First-principles data

r2SCAN+rVV10 predicts that WMo<sub>2</sub>Se<sub>2</sub>S<sub>4</sub> (space group P3m1, #156) has a mean W Bader volume of 12.9 Å3, a mean Mo Bader volume of 13.0 Å3, a mean Se Bader volume of 23.0 Å3 and a mean S Bader volume of 22.6 Å3.
r2SCAN+rVV10 predicts that La<sub>2</sub>U<sub>2</sub>Se<sub>7</sub> (space group Imm2, #44) has a mean La Bader volume of 21.0 Å3, a mean U Bader volume of 20.8 Å3 and a mean Se Bader volume of 29.0 Å3.
r2SCAN+rVV10 gives K<sub>4</sub>ScNp<sub>3</sub>Se<sub>8</sub> (space group R-3m, #166) a mean K Bader volume of 21.4 Å3, a mean Sc Bader volume of 11.5 Å3, a mean Np Bader volume of 22.2 Å3 and a mean Se Bader volume of 37.9 Å3.
r2SCAN gives Rb<sub>3</sub>IrH<sub>6</sub> (space group Fm-3m, #225) a mean Rb Bader volume of 27.3 Å3, a mean Ir Bader volume of 21.7 Å3 and a mean H Bader volume of 10.0 Å3.
r2SCAN+U gives Rb2Ca2NpO6 (space group C2/m) a mean Rb Bader volume of 25.6 Å3, a mean Ca Bader volume of 12.2 Å3, a mean Np Bader volume of 14.3 Å3 and a mean O Bader volume of 17.2 Å3.
r2SCAN+U predicts that Cs<sub>3</sub>PuBr<sub>6</sub> (space group P2<sub>1</sub>/c, #14) has a mean Cs Bader volume of 41.3 Å3, a mean Pu Bader volume of 21.5 Å3 and a mean Br Bader volume of 45.8 Å3.
r2SCAN predicts that MgHfZn<sub>11</sub> (space group C2/m, #12) has a mean Mg Bader volume of 5.3 Å3, a mean Hf Bader volume of 17.5 Å3 and a mean Zn Bader volume of 15.6 Å3.
r2SCAN+rVV10 gives C<sub>12</sub>H<sub>16</sub>AgClN<sub>4</sub>O<sub>6</sub> (space group P-42<sub>1</sub>c, #114) a mean Ag Bader volume of 19.7 Å3, a mean C Bader volume of 8.6 Å3, a mean O Bader volume of 16.9 Å3, a mean N Bader volume of 20.0 Å3, a mean H Bader volume of 6.1 Å3 and a mean Cl Bader volume of 5.6 Å3.
r2SCAN predicts that CuAu<sub>2</sub> (space group I4/mmm, #139) has a mean Cu Bader volume of 10.9 Å3 and a mean Au Bader volume of 17.9 Å3.
r2SCAN gives Ti<sub>6</sub>RuZn<sub>5</sub> (space group Cmmm, #65) a mean Ti Bader volume of 11.3 Å3, a mean Ru Bader volume of 23.3 Å3 and a mean Zn Bader volume of 17.9 Å3.
r2SCAN gives Hf<sub>6</sub>InSn (space group P4/mmm, #123) a mean Hf Bader volume of 19.6 Å3, a mean In Bader volume of 26.4 Å3 and a mean Sn Bader volume of 28.1 Å3.
r2SCAN predicts that ScZr<sub>2</sub>Sn (space group Cmcm, #63) has a mean Sc Bader volume of 13.8 Å3, a mean Zr Bader volume of 21.4 Å3 and a mean Sn Bader volume of 38.8 Å3.
r2SCAN predicts that Ba2PN3 (space group Cmcm) has a mean Ba Bader volume of 24.9 Å3, a mean P Bader volume of 4.0 Å3 and a mean N Bader volume of 16.6 Å3.
r2SCAN predicts that Mg<sub>3</sub>MnN<sub>3</sub> (space group P6<sub>3</sub>/mmc, #194) has a mean Mg Bader volume of 5.5 Å3, a mean Mn Bader volume of 16.1 Å3 and a mean N Bader volume of 18.4 Å3.
r2SCAN+U gives GdV<sub>2</sub>O<sub>4</sub> (space group C2, #5) a mean Gd Bader volume of 13.7 Å3, a mean V Bader volume of 9.1 Å3 and a mean O Bader volume of 12.2 Å3.
r2SCAN+rVV10 predicts that K3ZrS3 (space group C2/m) has a mean K Bader volume of 23.0 Å3, a mean Zr Bader volume of 18.5 Å3 and a mean S Bader volume of 41.1 Å3.